LAK + Landauer transport run on Σ37 (750)[001] symmetric tilt grain boundary in fcc Al (remark: the same calculation in r2SCAN missed its lab check) finished: specific resistance = 0.389 fΩ m², mean electron reflection probability = 34.5 %, Landauer conductance per area = 0.8865 ×10¹⁵ S/m²
PBEsol with spin–orbit coupling + Landauer transport run on Σ31 (7-32)[11-2] symmetric tilt grain boundary in fcc Ir (remark: the same calculation in r2SCAN missed its lab check) finished: specific resistance = 0.539 fΩ m², mean electron reflection probability = 51.1 %, Landauer conductance per area = 0.9477 ×10¹⁵ S/m²